First-principles data

Task: estimate the r2SCAN meta-GGA result for ScNi4Ga (space group Cmmm, orthorhombic).
Answer: Ga quadrupolar coupling constant CQ (absolute value) 34.3 MHz and max. NQR freq. (Ga) 19.6 MHz